At the DFT (r2SCAN) level, Cu5Te2Se2 (C2/m) shows an intensity reflection coefficient at 450 nm of 23 %, an intensity reflection coefficient at 550 nm of 18 %, an intensity reflection coefficient at 633 nm of 39 % and an intensity reflection coefficient at 650 nm of 42 %.